First-principles data

We ran r2SCAN ΔSCF on r2SCAN+rVV10 geometries on a surface Cu atom (bonded to 9 Cu, and to Cl and Mo of the adsorbate; 0.2 Å above the adsorbate-free surface's top heavy atom; one of 2 alike) beside the adsorbed product of the step MoO2Cl2 → MoOCl2* + O* on adsorbate-free Cu(111) (coverage 1.14 per nm²) (remark: its lab check passed, but had no case like this; not fully relaxed in its magnetic state; the product may have lower forms) and found that its Cu 2p3/2 binding energy (referenced to the Fermi level, calibrated to one measured line) is 932.60 eV, its Cu 2p3/2 core-level shift with respect to the substrate line is -0.20 eV, its Cu 2p3/2 core-level shift excluding final-state screening, relative to the same line of the substrate is -0.32 eV and its Cu 2p3/2 core-level shift from the substrate line (final-state part only) is 0.12 eV.